First-principles data

Crystal, System, Theory, Remark, "Infrared intensity I⊥ (per cell, field perpendicular to the surface plane) [km/mol]"
otherwise H-covered Si(110), "band of the antisymmetric Si-Cl stretch of Cl bonded to Si (one mode per cell) at the reacting site after the step SiHCl3(g) → SiHCl2* + Cl* (at two bonded surface atoms (bare Si and bare Si)), 1.3 nm² cell", rev-vdW-DF2, not checked against measurements; the product may have lower forms, 1.1
hydroxylated (101) face of α-cristobalite SiO₂ with 4.9 OH nm⁻² present as single silanols, "band of the O-H stretch of OH bonded to Si (2 modes per cell) at the reacting site before the step O-H* + Ru(EtCp)(dmpd) → O-Ru(EtCp)* + Hdmpd (dmpd = 2,4-dimethylpentadienyl), slab model with a cell area of 1.6 nm²", PBEsol, not checked against measurements, 3.4